α-aluminium oxide in R-3c, Cl–Si complex (Cl_O–Si_Al), charge +1, spin 1/2, about C1 symmetry, nucleus: O with 1 Si at 1.73 Å and 3 Al at 1.87 to 2.18 Å, 1.73 Å from the atom with the most spin
functional: DD-PBE0 on HSE06 geometries
remark: this charge is never the stable one
isotropic ¹⁷O hyperfine coupling a: -70.6 MHz
axial ¹⁷O hyperfine coupling b (A∥ = a + 2b): -7.40 MHz
quadrupole coupling eQVzz/h of ¹⁷O: -3.39 MHz
net spin on the atom (in its Voronoi cell): 0.047 electrons

gaseous CH2CCHNH2, 10 Pa in 100 Pa of N2
functional: unimolecular rate theory on ωB97M(2)//PBE0-D3(BJ)
remark: the same calculation in ωB97M-V missed its lab check on main-group rates; faster routes may be missing
log10 of an upper bound on the total one-step unimolecular decomposition rate in s⁻¹ (100 °C): -27.5
log10 of an upper bound on the total one-step unimolecular decomposition rate in s⁻¹ (200 °C): -17.9
log10 of an upper bound on the total one-step unimolecular decomposition rate in s⁻¹ (300 °C): -11.7
log10 of an upper bound on the total one-step unimolecular decomposition rate in s⁻¹ (400 °C): -7.5
temperature at which an upper bound on the total one-step unimolecular decomposition rate reaches 0.01 s⁻¹: 615 °C

NbN (niobium mononitride) in P-6m2, Li diffusion by exchange with a vacancy, on Nb's site, paired with a vacancy of Nb, rich limits set by the pure elements or spontaneous vacancies, ignoring other compounds
functional: RPBE on r2SCAN geometries
remark: the same calculation in r2SCAN missed its lab check; diffusion in real samples may be far faster
activation energy of diffusion with equilibrium vacancies (Nb-rich): 4.50 eV
activation energy of diffusion with equilibrium vacancies (N-rich): 2.59 eV

gas-phase formation of Y(HCOO)Cl2 and HCl from YCl3 and HCOOH by protonolysis
functional: PBE0-D3(BJ)//ωB97X-D3(BJ)
remark: the same calculation in ωB97M-V missed its lab check on activation energies; the saddle lies below the separated products
activation enthalpy at 298 K (from separated reactants, singlet path): -79.0 kJ/mol